At the r2SCAN+U+rVV10 level, palladium vanadium oxide (PdV₂O₆) [C2/c] shows an incompressibility of 60 GPa.

According to r2SCAN+rVV10, pyrophyllite dehydroxylate (Al₂Si₄O₁₁) has an energy per unit area required to peel a layer from the bulk of 15.0 meV/Å^2 and a non-dispersion part of the exfoliation energy of 3.8 meV/Å^2.

According to r2SCAN, the (001) surface of Y2Ti2O5S2 [I4/mmm] has an electron affinity (semilocal DFT) of 5.39 eV and an ionisation potential from a semi-local functional of 6.54 eV.

According to r2SCAN, a (110) slab of copper cadmium aluminum telluride (CuCdAlTe₃) [I4̄2d] has a surface energy γ of 0.34 J m⁻².

At the r2SCAN+rVV10 level, Nb3Te4S2 [C2/m] shows a formation energy from the elements of -0.76 eV atom⁻¹.

At the r2SCAN level, tetragonal Nb₅Ge₃ shows a modulus of elasticity in shear of 114 GPa and a Young's modulus E of 286 GPa.

According to r2SCAN, a (001) slab of strontium tantalum oxide (Sr₂TaO₄) [I4/mmm] has a workfunction of 2.60 eV.

At the r2SCAN level, arsenopyrite-type iridium pernitride(101) shows a surface energy γ of 2.13 J m⁻².

At the r2SCAN level, ZnAlBS₄ [I4̄] shows an electronic dielectric constant used for the polaron calculation of 5.15, an ε_static (polaron model input) of 7.7 and a mean longitudinal optical phonon energy ħω_LO of 46 meV.

According to r2SCAN, a (311̄) slab of hafnium titanium nitride (Hf₂Ti₂N₃) [C2/m] has a workfunction of 2.97 eV.

According to HSE06, BiSbTeSe₂ [R3m] has a calculated band gap E_g of 0.39 eV. Measurements on BiSbTeSe2 (phase not stated) find a band gap of 0.3 eV (single crystal, approximate, bulk gap of topological insulator).

According to r2SCAN+rVV10, the (111) surface of CaLa2Te4 [P2/m] has an ionization potential (IP) of 5.11 eV.